DFT results

| Compound | System | Method | Remark | Result |
|---|---|---|---|---|
| dehydrated amorphous SiO₂ with strained, exposed Si sites and 1.4 free OH/nm² | C atom (in C7H5CoO2; bonded to O and Co) of reacted CoCp(CO)2 (inserted into a surface Si-O bond), at a coverage of 0.69/nm² | r2SCAN+rVV10 | one small patch, and a learned potential made the glass; the surface is metastable, as it has a lower form; other products may be lower | bond distance R(C–O) 1.15 Å; bond distance R(C–Co) 1.71 Å; height relative to the topmost heavy atom of the surface before adsorption 0.6 Å |
| Ir(111) (clean surface) | C atom (in CO; bonded to O, and to Ir of the surface; one of 2 alike) of reacted Mo(CO)6 (split into C4MoO4 (on Ir) and 2 × CO (on Ir)), at a coverage of 0.98/nm² | r2SCAN+rVV10 | other products may be lower | bond distance R(C–O) 1.15 Å; r(C_ads–Ir_surf) 1.84 Å; height relative to the topmost heavy atom of the surface before adsorption 2.0 Å |